Simulation summary

A (0001) slab of trigonal Nb₃SeI₃Cl₄ (space group P3m1) was studied in band alignment in G0W0 (on r2SCAN's bands), where its IP (G0W0) equals 6.25 eV and its depth of the G0W0 conduction band minimum below the vacuum level at the most stable surface equals 4.66 eV.
Within r2SCAN+rVV10, Er2OsCd (space group P4/mmm) is found to have a density of 12.18 g/cm³, an energy relative to the most stable decomposition products of -36 meV atom⁻¹ and an electronic density of states at the Fermi level N(EF) of 0.57 per eV per atom.
cubic Cu₄MgSr (space group F-43m) was studied in r²SCAN, where its compression modulus equals 74 GPa.
Within r²SCAN, a (110) slab of orthorhombic Cu₄Ba₃Sb₄ (space group Immm) is found to have a specific surface energy of 0.4 J m-2.
Within HSE06, as a correction to r2SCAN+rVV10, a (101) slab of monoclinic Sn₂BaCl₆ (space group P2₁/c) is found to have a HSE06-calculated ionization energy (IE) of 6.87 eV and a hybrid-functional (HSE06) electron affinity at the most stable facet of 2.52 eV.
monoclinic Bi₂Au₂Ba (space group P2₁/m) was studied in r²SCAN, where its formation energy from the elements equals -0.6 eV/atom.
Within r²SCAN, tetragonal Ni₁₂Fe₃Ta (space group P4/mmm) is found to have a compression modulus of 220 GPa.
Within r²SCAN, the neutral V(O) defect in orthorhombic Lu₂SrO₄ (space group Pnma) is found to have a change in net spin moment caused by a single vacancy of 0.00 μB.
CaMg14CrO16 (space group Pmmm) was studied in HSE06, where its computed bandgap energy equals 2.1 eV.
Within PBEsol, monoclinic Sm₃SbO₃ (space group C2/m) is found to have a f-electron excitation energy to the unoccupied bands in the Hubbard-I approximation of 6.4 eV.
tetragonal TiZrAs₂ (space group P4/mmm) was studied in r²SCAN, where its mean atomic volume equals 19 Å3/atom.
The Brᵢ defect in triclinic Zr₇N₈ (space group P-1) was studied in r²SCAN (remark: with the framework broken), where its binding energy (BE) of one additional Br atom equals -3.91 eV.
orthorhombic CoSc₃Ge₂ (space group Pnma) was studied in r²SCAN (remark: the magnetic order is undecided), where its magnetic moment per atom equals 0.0 μ_B/atom.
orthorhombic TiO₅S (space group Pnma) was studied in HSE06, where its computed bandgap energy equals 3.7 eV.
Within r2SCAN+rVV10, Sb8Se3S9 (space group P-1) is found to have a formation energy from the elements of -0.3 eV/atom.
Zr2CSe MAX phase (space group P63/mmc) was studied in PBEsol, where its formation energy from the elements equals -1.3 eV/atom.
tetragonal TiSrN₂ (space group P4/nmm) was studied in HSE06 with spin-orbit coupling where it matters, at 300 K, where its hole density-of-states effective mass (HSE06) equals 1.22 m₀.
Within PBEsol, a (102) slab of D0a Pt₃Nb is found to have a specific surface energy of 2.4 J m-2.
A neutral Cu vacancy in chalcopyrite CuInS2 (space group I-42d) was studied in r²SCAN, where its change in net spin moment caused by a single vacancy equals 0.00 μB.
Within the study of a defect (r2SCAN+rVV10, against HSE06's band edges, with one trapped carrier's self-interaction removed), the Zn(Si) defect in monoclinic SiSeS (space group P2₁/c) is found to have a mid-gap defect formation energy in the most favourable chemical-potential limit of 1.65 eV.
orthorhombic MgCa₃Te₄ (space group Cmmm) was studied in HSE06, where its computed Eg (direct) equals 2.43 eV, its computed Eg (with SOC) equals 1.92 eV, its density equals 4.40 g/cm³ and its energy relative to the most stable decomposition products equals 39 meV atom⁻¹.
NbNiOs (space group Amm2) was studied in r²SCAN, where its formation energy from the elements equals -0.2 eV/atom.
hexagonal YRbTe₂ (space group P6₃/mmc) was studied in r²SCAN, where its mean atomic volume equals 38 Å3/atom.
A (101) slab of orthorhombic CoScGe (space group Pnma) (NM calculation) was studied in r²SCAN, where its specific surface energy equals 1.4 J m-2.
Within r²SCAN, orthorhombic Fe₂Sm₃Ge₇ (space group Cmmm) is found to have a formation energy from the elements of -0.5 eV/atom.
Within r²SCAN, orthorhombic CaGaO₄B (space group Ccc2) (gap: HSE06, wavelength: 589, thickness: 500) is found to have a computed Kane energy at the minimum direct band gap of 0.13 eV.
hexagonal Ti₃₅Mg (space group P-6m2) was studied in LDA, where its compression modulus equals 123 GPa.
Within PBEsol, CrGe2 (space group P6222) is found to have a formation energy from the elements of 0.0 eV/atom.
A (013) slab of orthorhombic MgLa₂BaO₅ (space group Immm) was studied in r²SCAN, where its ionisation energy equals 4.7 eV.
Cu6ZnAl6 (space group Immm) was studied in r²SCAN, where its formation energy from the elements equals -0.1 eV/atom.
Within r²SCAN, a (103) slab of tetragonal Fe₂YGe₂ (space group I4/mmm) is found to have an adsorption energy of the undissociated H₂O molecule with the r²SCAN meta-GGA of -0.82 eV.
orthorhombic CuNi₂Dy₂ (space group Immm) was studied in r²SCAN, where its compression modulus equals 102 GPa.